Simulation summary

Task: estimate the r2SCAN+rVV10 result for In3Rh4Hf (P4/mmm, no. 123).
Answer: volume 16.4 Å³ per atom

Q: What does HSE06 with spin-orbit coupling where it matters, averaged at 300 K, over all directions give for In2SiS4 (C2/m, no. 12)?
A: The mean hole mass in HSE06 is 0.31 mₑ.

Task: estimate the r2SCANh result for SrMg2Bi2 (P-3m1).
Answer: volume 32.0 Å³ per atom

Q: What does r2SCAN+rVV10 give for MoThSi2 (Pnma, no. 62)?
A: The bulk modulus is 151 GPa, the shear modulus is 79 GPa and the Young's modulus is 203 GPa.

Q: What does r2SCAN meta-GGA give for the (10-10) surface of La3AgSnSe7 (P63) (remark: on (10−10), next to La and Se)?
A: The barrier to splitting adsorbed H2 in r2SCAN is 1.19 eV, the barrier to splitting gaseous H2 in r2SCAN is 1.038 eV, the energy of H2's fragments side by side in r2SCAN is 0.96 eV and the transition-state energy for splitting H2 in r2SCAN is 1.04 eV.

Task: estimate the r2SCAN meta-GGA result for InPdCa (P-62m, no. 189).
Answer: formation energy -0.75 eV per atom

Task: estimate the r2SCAN meta-GGA result for the (130) surface plane of In2PtBa (Cmcm, no. 63).
Answer: work function 3.37 eV

Task: estimate the r2SCAN meta-GGA result for Sc4GeTe3 (Cmmm, no. 65).
Answer: net magnetic moment 0.00 μB per atom

Task: estimate the r2SCAN meta-GGA result for pyrochlore Lu2Hf2O7 (Fd-3m).
Answer: density 9.77 g/cm³, energy above competing phases 87 meV/atom and cohesive energy 7.51 eV/atom
Measurements on Lu2Hf2O7 (disordered fluorite, Fm-3m) find a density of 9.4 g/cm³ (approximate value).

Task: estimate the the study of adsorption in BEEF-vdW (on RPBE's structures) result for the (10-17) surface plane of Cr2Ta2C3 (R-3m, no. 166) (slab: large).
Answer: spread of the adsorption energy of O over BEEF-vdW's ensemble 0.27 eV

Q: What does r2SCAN+rVV10 give for the (010) surface plane of TaAg2KSe4 (Ama2, no. 40)?
A: The ionization potential is 5.20 eV.

Task: estimate the r2SCAN meta-GGA result for a neutral O vacancy in Bi2Si3O9 (P63/m).
Answer: change of the net moment by a vacancy 0.00 μB

Q: What does HSE06 hybrid DFT give for Cd2GeSiAs4 (I-4)?
A: The theoretical least direct gap is 1.01 eV and the theoretical band gap with spin-orbit coupling is 0.96 eV.

Task: estimate the r2SCAN meta-GGA result for Ba3P4 (Fdd2, no. 43).
Answer: formation energy -1.17 eV per atom

Q: What does HSE06 hybrid DFT give for K3SiS3 (C2/m, no. 12)?
A: The theoretical least direct gap is 4.15 eV.

Q: What does r2SCAN meta-GGA give for the (11-23) surface plane of ordered Mg0.8Hg0.2S (R3m, no. 160)?
A: The surface energy is 0.67 J/m².

Q: What does GW (G0W0@r2SCAN) give for MgSiF6 (R-3, no. 148)?
A: The theoretical band gap is 13.92 eV.

Task: estimate the r2SCAN meta-GGA result for rock-salt MnN (Fm-3m).
Answer: volume 9.2 Å³ per atom

Q: What does r2SCAN meta-GGA give for Zr3YN (Pmn21, no. 31)?
A: The density is 5.98 g/cm³, the energy above competing phases is 78 meV/atom, the cohesive energy is 5.95 eV/atom and the states at Fermi level is 0.71 per eV per atom.

Q: What does r2SCAN meta-GGA give for Y2Co2In (Immm)?
A: The mean energy of a set of vacancies is 1.83 eV.

Task: estimate the r2SCAN meta-GGA result for the (10-10) surface of Rh2Bi3 (P63/mmc).
Answer: surface energy 0.59 J/m²

Q: What does r2SCAN meta-GGA give for a F interstitial in Nb5ZrC6 (C2/m, no. 12)?
A: The change of the cell's net moment with one F atom added is 0.00 μB.

Task: estimate the r2SCAN+rVV10 result for Ga3Ba12O4 (Im-3, no. 204).
Answer: density 5.03 g/cm³, energy above competing phases 23 meV/atom, cohesive energy 3.83 eV/atom and states at Fermi level 0.44 per eV per atom

Task: estimate the r2SCAN meta-GGA result for NpAgO4 (P21/c, no. 14).
Answer: volume 14.9 Å³ per atom